Simulation summary

crystal  case  method  remark  log10 of the zero-point-corrected reverse rate per second (at 125 °C)  log10 of the zero-point-corrected reverse rate per second (at 400 °C)
regular O atom near the interface of GeO2 on Ge(001)  0.6 Å into the amorphous GeO2 from interface 1, total charge +1, reaction: H in a bond of the channel → H on the interface's O  r2SCAN + transition-state theory with a kT/h prefactor  one path at one site in one model; an end point may not be fully relaxed; more than one step, with one saddle converged; not checked against measurements  -10.0  -0.4
missing O atom near the interface of a HfO2 film on Si(001)  1.0 Å into the amorphous HfO2 from interface 2, the lower (001) face of Si against HfO2, total charge 0, reaction: the O vacancy + H2 → 2 H on its cations  HSE06 + transition-state theory with a kT/h prefactor  one path at one site in one model; the H2 is bound to the site; may include a change elsewhere in the stack; not checked against measurements  -3.3  3.6
SiO2 on biaxially strained Si0.5Ge0.5(001) (in-plane lattice constant of Si)  Si dangling bond (backed by two Si and one Ge, a centre of the Pb family) near the interface, 0.9 Å into the Si0.5Ge0.5 from interface 1, total charge 0, reaction: Si• + HCl → Si-Cl + H  HISS + transition-state theory with a kT/h prefactor  one path at one site in one model; a route with other bond changes is lower; the released atom ends up bonded, not free; the products have a lower arrangement; not checked against measurements  1.4  6.3
oxygen vacancy near the a-SiO2/β-Ga2O3(-201) interface  1.7 Å into the β-Ga2O3 from interface 1, total charge +2, reaction: H in the O vacancy + H on a nearby anion → the vacancy + H2  HSE06 + transition-state theory with a kT/h prefactor  one path at one site in one model; not checked against measurements  5.5  8.8
a regular C-O bond near the interface of SiO2 on 4H-SiC(1-100)  0.4 Å into the amorphous SiO2 from interface 1, total charge 0, reaction: C-O + H2O → C-OH + H-O  r2SCAN + transition-state theory with a kT/h prefactor  one path at one site in one model; may include a change elsewhere in the stack; the products have a lower arrangement; not checked against measurements  -3.2  3.6
a Si dangling bond (backed by two O and one Si) near the interface of SiO2 on Si(111)  1.4 Å into the amorphous SiO2 from interface 1, total charge 0, reaction: Si• + NH3 → Si-NH2 + H  r2SCAN + transition-state theory with a kT/h prefactor  one path at one site in one model; the bonds that change differ from those named; the released atom ends up bonded, not free; only one step of a longer route, starting from an intermediate; not checked against measurements  10.4  11.6